DFT results

[r2SCAN+rVV10] orthorhombic Pb₄SSe₃ (Pmm2): length of lattice vector a = 4.303 Å, unit-cell parameter b = 8.608 Å, lattice parameter c = 6.118 Å
[HISS] monoclinic La₄Te₂SeS (P2/m): electronic DOS in a window of about ±0.4 eV centered on the Fermi energy = 0.364 states/eV per atom
[rev-vdW-DF2] NiAs-type CoS: electronic DOS in a window of about ±0.2 eV centered on the Fermi energy = 0.776 states/eV per atom, average Fermi velocity = 3.207 10⁵ m/s
[LDA] rocksalt YS, Se at the S position, 25% Se substitution: electronic DOS in a window of about ±0.4 eV centered on the Fermi energy = 0.455 states/eV per atom
[PBEsol] monoclinic CaMgCu (P2₁/c), In at the Mg position, 1/8 substitution: electronic DOS in a window of about ±0.4 eV centered on the Fermi energy = 0.556 states/eV per atom
[HISS] (001)-oriented cubic MgV₄S₈ surface (F4̄3m), t_film = 4.9 Å (remark: doubtful: it includes the strain energy of another functional's geometry): E_surf = 0.19 J/m^2
[r2SCAN] cubic Be₃ZnTe₄ (P4̄3m), Au at the Be position, 1/12 substitution (remark: doubtful): substitutional energy = 1.42 eV
[PBEsol] (112̄0)-oriented trigonal TiV₃C₂P₂ surface (P3m1), t_film = 4.6 Å: WF = 4.31 eV
[PET-MAD-S 1.6 (machine-learned potential)] orthorhombic Rh₆CuAl₅ (Cmmm): isotropic shear modulus μ (Hill approximation) = 106.9 GPa, Hill Young's modulus E_H = 268.9 GPa, Poisson's ratio ν_H in the Hill approximation = 0.258, longitudinal sound velocity v_l (polycrystalline) = 6.178 km s⁻¹, v_t (polycrystal) = 3.529 km s⁻¹, Debye temperature from elastic wave velocities = 494.6 K
[r2SCAN] tetragonal Sc₃Ir₂Cu (P4/mmm): electronic DOS in a window of about ±0.4 eV centered on the Fermi energy = 0.441 states/eV per atom
[HSE12] tetragonal LaPdGaN (P4/nmm), neutral La monovacancy, 32 atoms per supercell: electronic DOS in a window of about ±0.4 eV centered on the Fermi energy = 0.219 states/eV per atom
[HSE06] CdGaSbTe (R3m): enthalpy of formation = -0.37 eV atom⁻¹